## scheelite LuNbO4 (I41/a, #88), Nb-on-Lu antisite defect (NbLu)
r²SCAN with HSE06 band edges results
remark: further charges may be stable
(1+/0) CTL below the CBM: 1.16 eV

## InIr2Te3 (P-3m1)
r²SCAN+rVV10 results
principal component of the electric field gradient at the indium site: -0.06 ×10²¹ V/m²
absolute value of the nuclear quadrupole coupling constant of indium: 1.03 MHz
highest zero-field quadrupole resonance frequency of the In nuclei: 0.172 MHz

## rhombohedral YPt3Al9 (R32, #155)
r2SCAN results
interstitial electron count per f.u.: 0.56

## triclinic Ba2YGaS5 (P-1, #2), holes in the valence band
r²SCAN+SOC results
max. power factor/τ (T = 600 K): 12 ×10¹⁰ W/(m K² s)
max. power factor/τ (T = 900 K): 17 ×10¹⁰ W/(m K² s)

## orthorhombic RhCuAuIn (Pmmm, #47)
r2SCAN results
principal component of the electric field gradient at the gold site: 22.5 ×10²¹ V/m²
Au-site field-gradient asymmetry parameter: 0.41
absolute value of the nuclear quadrupole coupling constant of gold: 298 MHz
highest zero-field quadrupole resonance frequency of the Au nuclei: 153 MHz

## ScCrRh4In2 (P4/mmm)
r²SCAN+SOC results
Cr orbital magnetic moment (spin quantization axis along c): 0.031 μ_B
μ_orb of Cr (spins ∥ a): 0.022 μ_B

## rhombohedral Ba6IrPdAu2 (R3, #146)
r2SCAN results
principal component of the electric field gradient at the iridium site: -0.80 ×10²¹ V/m²
Ir-site field-gradient asymmetry parameter: 0.00
absolute value of the nuclear quadrupole coupling constant of iridium: 15.8 MHz
highest zero-field quadrupole resonance frequency of the Ir nuclei: 7.90 MHz

## Ca2Pd5Au4 (Fmmm), 197Au Mössbauer spectrum
r2SCAN results
Au Mössbauer ΔE_Q: -2.07 mm/s
principal component of the electric field gradient at the gold site: -19.3 ×10²¹ V/m²
Au-site field-gradient asymmetry parameter: 0.21